Relaxed structures from a DFT study of Co on Si's site at the 30° Shockley partial in Si (Fd-3m)

They can include metastable forms and reference structures, such as a clean host or a free molecule. Learned potentials proposed many of the starting structures, and made any amorphous part.

The defect in the dipole's cell (CoSi575, charge -1), relaxed in r2SCAN:
576
Lattice="20.5541 -18.8822 0.9265 19.5229 18.8822 -0.7957 0 0 15.3992" pbc="T T T"
Si 11.99 9.038 -0.318
Si 27.571 9.813 -0.268
Si 16.5 5.892 -0.151
Si 25.386 6.67 -0.17
Si 25.363 9.018 -0.182
Si 14.226 9.833 -0.213
Si 14.244 12.208 -0.204
Si 16.553 3.535 -0.082
Si 23.231 3.529 -0.063
Si 23.175 5.882 -0.12
Si 18.726 6.67 -0.121
Si 18.705 9.028 -0.14
Si 20.93 9.808 -0.134
Si 20.937 12.165 -0.109
Si 23.158 12.949 -0.134
Si 16.492 12.966 -0.127
Si 16.543 15.327 -0.064
Si 23.192 15.306 -0.071
Si 21.023 2.741 -0.04
Si 18.789 16.112 -0.03
Si 12.383 -0.411 0.141
Si 18.927 -0.396 0.085
Si 14.555 0.391 0.071
Si 21.135 0.387 0.067
Si 12.424 -2.78 0.266
Si 25.755 -2.747 0.269
Si 28.088 -6.656 0.411
Si 10.289 -6.039 0.433
Si 10.285 -3.729 0.435
Si 30.321 -5.83 0.513
Si 30.325 -3.441 0.459
Si 8.05 -6.735 0.553
Si 5.878 -2.775 0.668
Si 32.591 -2.699 0.814
Si 5.955 -0.393 0.844
Si 3.791 0.41 0.932
Si 39.518 -0.4 1.041
Si 37.314 0.401 1.073
Si 32.792 -0.352 1.23
Si 4.063 2.765 1.157
Si 6.332 3.531 1.241
Si 6.376 5.897 1.318
Si 33.102 3.604 1.421
Si 33.125 5.941 1.472
Si 8.625 6.651 1.519
Si 30.89 2.87 1.643
Si 28.706 6.694 1.599
Si 28.69 9.036 1.626
Si 10.874 9.846 1.582
Si 9.188 -0.625 1.716
Si 10.951 2.696 1.681
Si 13.136 5.884 1.681
Si 26.502 5.9 1.75
Si 15.352 9.042 1.727
Si 13.175 3.52 1.764
Si 26.543 3.551 1.807
Si 19.843 5.883 1.814
Si 15.366 6.677 1.755
Si 22.062 6.664 1.805
Si 22.037 9.018 1.789
Si 17.587 9.816 1.779
Si 24.254 9.799 1.752
Si 24.253 12.148 1.774
Si 17.601 12.177 1.801
Si 19.833 12.957 1.822
Si 17.682 2.747 1.867
Si 24.348 2.747 1.868
Si 19.9 3.527 1.874
Si 19.881 15.315 1.888
Si 22.109 16.108 1.876
Si 15.603 -0.399 2.044
Si 22.262 -0.399 2.002
Si 28.809 -0.376 1.999
Si 11.249 0.368 2.038
Si 17.81 0.393 2.009
Si 24.459 0.393 1.981
Si 17.951 -16.118 2.08
Si 20.18 -15.322 2.068
Si 20.232 -12.965 2.144
Si 20.179 -3.535 2.119
Si 15.727 -2.754 2.13
Si 22.396 -2.752 2.129
Si 15.814 -12.163 2.197
Si 22.463 -12.179 2.164
Si 15.818 -9.814 2.226
Si 22.483 -9.819 2.196
Si 18.033 -9.028 2.19
Si 24.716 -9.039 2.246
Si 18.014 -6.675 2.18
Si 24.707 -6.677 2.228
Si 13.57 -5.91 2.24
Si 20.231 -5.89 2.173
Si 13.529 -3.555 2.192
Si 26.9 -3.525 2.234
Si 11.387 -9.075 2.342
Si 26.938 -5.888 2.309
Si 9.171 -2.886 2.326
Si 29.123 -2.703 2.318
Si 30.878 0.614 2.266
Si 29.2 -9.848 2.405
Si 11.375 -6.735 2.367
Si 31.448 -6.654 2.468
Si 6.943 -5.961 2.497
Si 6.961 -3.621 2.543
Si 33.696 -5.894 2.651
Si 33.74 -3.529 2.717
Si 7.257 0.364 2.695
Si 36.008 -2.767 2.804
Si 2.71 -0.404 2.843
Si 0.517 0.401 2.884
Si 36.279 -0.411 3.01
Si 34.112 0.39 3.078
Si 7.477 2.706 3.149
Si 34.194 2.767 3.292
Si 32.025 6.715 3.418
Si 9.748 3.434 3.537
Si 29.793 3.713 3.542
Si 9.752 5.827 3.479
Si 29.785 6.021 3.545
Si 11.991 9.034 3.535
Si 11.987 6.653 3.58
Si 14.23 9.819 3.645
Si 27.585 9.802 3.581
Si 14.32 2.739 3.731
Si 27.653 2.773 3.731
Si 16.493 5.892 3.7
Si 23.182 5.884 3.731
Si 18.721 6.669 3.73
Si 25.393 6.677 3.682
Si 18.703 9.028 3.709
Si 25.367 9.026 3.668
Si 20.929 9.81 3.716
Si 14.251 12.187 3.663
Si 20.941 12.168 3.738
Si 16.494 12.959 3.732
Si 23.165 12.952 3.714
Si 21.027 2.744 3.812
Si 16.545 3.531 3.771
Si 23.235 3.53 3.79
Si 16.547 15.318 3.803
Si 23.211 15.31 3.774
Si 18.787 16.109 3.829
Si 18.955 -0.393 3.933
Si 25.526 -0.395 3.945
Si 21.157 0.391 3.922
Si 27.698 0.406 3.895
Si 21.271 -16.115 3.985
Si 16.878 -15.314 4.032
Si 23.514 -15.321 4.015
Si 19.058 -2.748 4.034
Si 12.231 -0.428 4.048
Si 14.446 0.388 3.953
Si 16.913 -12.958 4.103
Si 23.572 -12.962 4.092
Si 19.133 -12.172 4.079
Si 19.143 -9.815 4.112
Si 21.367 -9.032 4.118
Si 21.35 -6.675 4.107
Si 16.902 -5.892 4.106
Si 23.575 -5.896 4.137
Si 16.85 -3.539 4.056
Si 23.526 -3.539 4.076
Si 12.417 -2.776 4.123
Si 25.746 -2.744 4.122
Si 25.815 -12.186 4.16
Si 12.507 -9.837 4.241
Si 25.842 -9.818 4.185
Si 14.711 -9.031 4.161
Si 14.692 -6.682 4.155
Si 28.082 -9.037 4.303
Si 28.092 -6.657 4.258
Si 10.246 -5.919 4.29
Si 10.226 -3.557 4.298
Si 30.343 -3.446 4.299
Si 8.047 -6.732 4.404
Si 30.33 -5.835 4.356
Si 5.917 -2.796 4.511
Si 32.631 -2.728 4.642
Si 6.128 -0.431 4.631
Si 3.919 0.391 4.734
Si 30.939 0.612 4.723
Si 39.502 -0.405 4.934
Si 32.999 -0.397 4.985
Si 37.315 0.399 4.986
Si 4.08 2.756 4.997
Si 6.344 3.52 5.074
Si 33.136 3.613 5.244
Si 6.383 5.889 5.16
Si 33.138 5.949 5.318
Si 30.935 2.865 5.37
Si 8.629 6.649 5.364
Si 10.873 9.848 5.432
Si 10.923 2.681 5.547
Si 13.126 5.873 5.537
Si 28.698 6.721 5.51
Si 28.688 9.056 5.505
Si 13.159 3.504 5.619
Si 26.501 5.9 5.604
Si 15.36 6.668 5.611
Si 15.351 9.033 5.585
Si 22.036 9.018 5.638
Si 17.587 9.81 5.631
Si 24.252 9.8 5.603
Si 24.248 12.147 5.629
Si 29.002 -0.346 5.737
Si 17.686 2.749 5.715
Si 24.35 2.746 5.724
Si 19.902 3.53 5.725
Si 26.547 3.547 5.657
Si 19.845 5.885 5.663
Si 22.063 6.665 5.655
Si 17.606 12.169 5.655
Si 19.837 12.955 5.673
Si 19.89 15.313 5.738
Si 22.12 16.108 5.72
Si 17.834 0.396 5.84
Si 17.955 -16.114 5.941
Si 20.181 -15.317 5.926
Si 15.637 -0.398 5.855
Si 22.258 -0.398 5.876
Si 24.456 0.393 5.868
Si 20.234 -12.959 5.998
Si 15.825 -12.155 6.044
Si 22.464 -12.172 6.018
Si 22.486 -9.812 6.047
Si 18.037 -9.024 6.042
Si 18.015 -6.671 6.034
Si 20.231 -5.888 6.026
Si 13.536 -3.556 6.042
Si 20.179 -3.533 5.972
Si 15.733 -2.753 5.974
Si 22.395 -2.751 5.983
Si 11.091 0.348 5.988
Si 15.822 -9.806 6.077
Si 24.72 -9.03 6.098
Si 24.717 -6.666 6.077
Si 13.576 -5.909 6.085
Si 26.923 -3.505 6.077
Si 11.388 -9.069 6.172
Si 11.379 -6.733 6.171
Si 26.951 -5.874 6.154
Si 29.159 -2.683 6.151
Si 29.201 -9.85 6.254
Si 31.444 -6.65 6.322
Si 9.144 -2.877 6.304
Si 6.939 -5.968 6.355
Si 6.944 -3.628 6.423
Si 33.693 -5.896 6.507
Si 33.736 -3.532 6.58
Si 2.777 -0.404 6.648
Si 7.089 0.393 6.647
Si 35.998 -2.762 6.661
Si 0.585 0.4 6.707
Si 36.187 -0.399 6.896
Si 9.141 -0.623 6.958
Si 33.996 0.425 6.973
Si 7.446 2.724 7.019
Si 34.167 2.786 7.151
Si 9.744 5.833 7.333
Si 32.032 6.716 7.267
Si 9.731 3.444 7.393
Si 29.865 3.546 7.377
Si 29.834 5.902 7.386
Si 11.982 6.656 7.431
Si 11.989 9.038 7.386
Si 27.573 9.81 7.444
Si 25.386 6.673 7.533
Si 25.362 9.02 7.518
Si 14.228 9.824 7.498
Si 14.249 12.195 7.52
Si 14.332 2.739 7.578
Si 27.674 2.769 7.572
Si 16.551 3.536 7.62
Si 23.233 3.527 7.642
Si 16.499 5.894 7.551
Si 23.177 5.881 7.583
Si 18.725 6.671 7.581
Si 18.704 9.029 7.562
Si 20.929 9.809 7.567
Si 20.936 12.166 7.593
Si 16.495 12.96 7.579
Si 23.157 12.95 7.568
Si 23.191 15.307 7.631
Si 27.886 0.425 7.692
Si 21.025 2.742 7.663
Si 16.551 15.318 7.652
Si 18.796 16.11 7.677
Si 21.286 -16.114 7.832
Si 12.38 -0.412 7.842
Si 18.933 -0.393 7.797
Si 25.668 -0.386 7.766
Si 14.552 0.391 7.773
Si 21.145 0.389 7.789
Si 16.866 -15.315 7.887
Si 23.527 -15.322 7.857
Si 23.579 -12.962 7.937
Si 19.131 -12.171 7.932
Si 16.845 -3.534 7.909
Si 23.542 -3.528 7.924
Si 19.055 -2.747 7.887
Si 16.91 -12.958 7.956
Si 25.822 -12.19 8.005
Si 19.146 -9.814 7.963
Si 25.845 -9.82 8.033
Si 14.708 -9.033 8.013
Si 21.37 -9.028 7.97
Si 14.684 -6.683 8.008
Si 21.358 -6.67 7.956
Si 16.895 -5.889 7.959
Si 23.585 -5.887 7.986
Si 12.423 -2.78 7.967
Si 25.768 -2.739 7.968
Si 12.494 -9.821 8.092
Si 28.092 -6.653 8.109
Si 10.288 -6.038 8.135
Si 10.284 -3.729 8.135
Si 28.083 -9.035 8.151
Si 30.325 -5.822 8.209
Si 30.335 -3.429 8.155
Si 8.05 -6.737 8.258
Si 5.877 -2.776 8.368
Si 32.615 -2.711 8.496
Si 5.95 -0.393 8.545
Si 3.786 0.41 8.635
Si 39.553 -0.404 8.754
Si 37.363 0.397 8.802
Si 32.901 -0.378 8.884
Si 4.062 2.765 8.858
Si 6.331 3.532 8.941
Si 6.376 5.898 9.019
Si 33.121 3.609 9.121
Si 33.137 5.944 9.171
Si 8.625 6.654 9.219
Si 30.926 2.844 9.329
Si 28.718 6.682 9.331
Si 28.696 9.028 9.341
Si 10.872 9.856 9.282
Si 9.185 -0.625 9.415
Si 10.95 2.696 9.381
Si 13.135 5.885 9.382
Si 26.51 5.896 9.444
Si 15.353 9.04 9.436
Si 13.173 3.52 9.464
Si 26.556 3.547 9.5
Si 19.844 5.883 9.514
Si 15.365 6.676 9.46
Si 22.062 6.664 9.507
Si 22.038 9.018 9.489
Si 17.587 9.816 9.483
Si 24.254 9.799 9.453
Si 24.253 12.148 9.475
Si 17.601 12.176 9.509
Si 19.833 12.957 9.526
Si 17.683 2.747 9.568
Si 24.364 2.743 9.566
Si 19.901 3.528 9.576
Si 19.882 15.315 9.595
Si 22.109 16.109 9.58
Si 15.601 -0.399 9.745
Si 22.321 -0.392 9.709
Si 28.946 -0.342 9.695
Si 11.245 0.368 9.738
Si 17.807 0.393 9.712
Si 24.545 0.393 9.697
Si 17.96 -16.116 9.786
Si 20.185 -15.319 9.771
Si 20.236 -12.961 9.847
Si 20.189 -3.529 9.82
Si 15.727 -2.754 9.831
Si 22.41 -2.746 9.831
Si 15.823 -12.156 9.898
Si 22.466 -12.176 9.866
Si 15.823 -9.808 9.926
Si 22.486 -9.815 9.897
Si 18.039 -9.023 9.891
Si 24.719 -9.034 9.946
Si 18.02 -6.67 9.881
Si 24.714 -6.671 9.927
Si 13.57 -5.91 9.943
Si 20.238 -5.884 9.873
Si 13.528 -3.555 9.893
Si 26.918 -3.515 9.93
Si 31.049 0.599 9.935
Si 11.388 -9.073 10.048
Si 26.945 -5.88 10.006
Si 9.169 -2.885 10.027
Si 29.139 -2.685 10.019
Si 29.2 -9.844 10.106
Si 11.375 -6.734 10.07
Si 31.443 -6.64 10.173
Si 6.943 -5.961 10.2
Si 6.961 -3.621 10.244
Si 33.688 -5.871 10.362
Si 33.718 -3.498 10.436
Si 7.255 0.365 10.394
Si 36.001 -2.762 10.507
Si 2.713 -0.404 10.554
Si 0.521 0.4 10.603
Si 36.295 -0.413 10.724
Si 34.128 0.372 10.785
Si 7.476 2.707 10.849
Si 34.192 2.747 10.991
Si 32.026 6.701 11.12
Si 9.747 3.436 11.237
Si 9.752 5.829 11.178
Si 11.989 9.039 11.234
Si 29.843 3.62 11.277
Si 29.81 5.951 11.263
Si 11.986 6.656 11.279
Si 14.226 9.829 11.348
Si 27.586 9.8 11.286
Si 14.319 2.739 11.431
Si 27.665 2.786 11.422
Si 16.494 5.889 11.401
Si 23.186 5.881 11.428
Si 18.721 6.669 11.43
Si 25.397 6.671 11.379
Si 18.704 9.027 11.41
Si 25.369 9.02 11.367
Si 20.929 9.81 11.416
Si 14.242 12.202 11.367
Si 20.942 12.167 11.439
Si 16.488 12.965 11.435
Si 23.166 12.952 11.415
Si 21.034 2.743 11.509
Si 16.545 3.53 11.471
Si 23.244 3.526 11.486
Si 16.535 15.325 11.507
Si 23.213 15.31 11.476
Si 18.779 16.111 11.532
Si 18.965 -0.394 11.626
Si 21.172 0.39 11.611
Si 27.878 0.451 11.64
Si 21.271 -16.114 11.689
Si 16.87 -15.317 11.733
Si 23.514 -15.321 11.717
Si 19.06 -2.749 11.732
Si 12.228 -0.429 11.747
Si 25.667 -0.378 11.664
Si 14.442 0.388 11.652
Si 16.912 -12.963 11.806
Si 23.573 -12.961 11.793
Si 19.131 -12.171 11.781
Si 19.145 -9.814 11.813
Si 21.37 -9.027 11.819
Si 21.358 -6.669 11.807
Si 16.902 -5.894 11.806
Si 23.586 -5.885 11.838
Si 16.852 -3.54 11.755
Si 23.548 -3.525 11.776
Si 12.416 -2.776 11.823
Si 25.777 -2.733 11.826
Si 25.815 -12.185 11.861
Si 12.507 -9.848 11.943
Si 25.842 -9.817 11.885
Si 14.71 -9.037 11.862
Si 14.693 -6.686 11.855
Si 28.08 -9.034 12.003
Si 28.088 -6.654 11.96
Si 10.245 -5.919 11.991
Si 10.226 -3.557 11.998
Si 30.323 -3.432 12.01
Si 8.047 -6.734 12.106
Si 30.317 -5.822 12.062
Si 5.918 -2.793 12.211
Co 30.641 0.487 12.218
Si 32.56 -2.614 12.315
Si 6.131 -0.43 12.334
Si 3.923 0.392 12.44
Si 39.486 -0.404 12.65
Si 32.688 -0.192 12.57
Si 37.293 0.4 12.705
Si 4.081 2.757 12.698
Si 6.345 3.521 12.775
Si 33.047 3.515 12.936
Si 6.384 5.891 12.86
Si 33.1 5.876 13.014
Si 30.896 2.516 13.07
Si 8.63 6.651 13.064
Si 10.873 9.854 13.131
Si 10.923 2.682 13.246
Si 13.126 5.874 13.234
Si 28.709 6.697 13.204
Si 28.692 9.038 13.202
Si 13.159 3.505 13.318
Si 26.504 5.894 13.302
Si 15.359 6.669 13.309
Si 15.351 9.034 13.281
Si 22.037 9.016 13.336
Si 17.586 9.811 13.33
Si 24.254 9.796 13.301
Si 24.249 12.145 13.327
Si 17.687 2.747 13.412
Si 24.356 2.745 13.422
Si 19.904 3.529 13.42
Si 26.554 3.544 13.356
Si 19.846 5.883 13.36
Si 22.064 6.663 13.351
Si 17.605 12.172 13.352
Si 19.837 12.956 13.371
Si 19.889 15.314 13.435
Si 22.119 16.108 13.419
Si 15.637 -0.4 13.549
Si 17.834 0.394 13.529
Si 24.479 0.391 13.543
Si 17.946 -16.113 13.642
Si 20.175 -15.317 13.628
Si 22.274 -0.4 13.558
Si 29.129 -0.24 13.642
Si 20.233 -12.959 13.699
Si 15.792 -12.195 13.743
Si 22.463 -12.17 13.718
Si 22.488 -9.81 13.747
Si 18.025 -9.04 13.742
Si 18.009 -6.683 13.733
Si 20.228 -5.894 13.724
Si 13.535 -3.558 13.741
Si 20.179 -3.537 13.67
Si 15.732 -2.754 13.671
Si 22.398 -2.754 13.678
Si 11.092 0.349 13.688
Si 15.807 -9.836 13.776
Si 24.722 -9.026 13.797
Si 24.722 -6.66 13.778
Si 13.575 -5.912 13.784
Si 26.942 -3.487 13.786
Si 11.388 -9.076 13.87
Si 11.379 -6.738 13.87
Si 26.957 -5.861 13.858
Si 29.174 -2.63 13.875
Si 29.201 -9.847 13.953
Si 31.438 -6.643 14.019
Si 9.144 -2.875 14.004
Si 6.938 -5.964 14.053
Si 6.944 -3.626 14.122
Si 33.672 -5.846 14.194
Si 33.692 -3.46 14.252
Si 7.094 0.394 14.347
Si 35.969 -2.744 14.355
Si 2.775 -0.404 14.351
Si 0.582 0.4 14.41
Si 36.07 -0.375 14.577
Si 33.828 0.44 14.629
Si 9.144 -0.622 14.659
Si 7.448 2.725 14.719
Si 34.138 2.78 14.85
Si 29.872 3.475 15.031
Si 9.745 5.834 15.031
Si 32.018 6.691 14.959
Si 9.733 3.445 15.092
Si 29.83 5.851 15.076
Si 11.984 6.656 15.13
Si 14.333 2.739 15.276
Si 27.66 2.77 15.289
Si 27.783 0.421 15.425
Si 21.285 -16.114 15.53
Si 25.596 -0.399 15.48
Si 16.844 -15.322 15.585
Si 23.526 -15.322 15.556
Si 23.579 -12.963 15.636
Si 19.121 -12.177 15.63
Si 16.843 -3.539 15.606
Si 23.532 -3.537 15.623
Si 19.051 -2.75 15.583
Si 16.899 -12.967 15.654
Si 25.821 -12.191 15.705
Si 19.14 -9.82 15.661
Si 25.844 -9.821 15.732
Si 14.701 -9.045 15.71
Si 21.364 -9.034 15.668
Si 14.681 -6.692 15.706
Si 21.352 -6.676 15.655
Si 16.891 -5.895 15.656
Si 23.578 -5.894 15.686
Si 12.489 -9.84 15.787
Si 28.082 -9.037 15.851
